Calculated properties

| Crystal | Symmetry | Method | E_f [eV atom⁻¹] |
|---|---|---|---|
| monoclinic NaHgI3 | C2/m, monoclinic | r²SCAN | -0.9 |